DFT results

compound  space group  system  theory  result
InGa3N4  Cm  Ni on Ga's site  the study of a defect (r²SCAN, against HSE06's band edges)  defect's formation energy in mid-gap, under the growth that favours it 2.44 eV
β-MgMoO₄  C2/m, #12  S in an interstitial position (Sᵢ)  the study of a defect (r²SCAN, against HSE06's band edges)  defect's formation energy in mid-gap, under the growth that favours it 2.94 eV; interstitial's formation energy in mid-gap, from its element 2.70 eV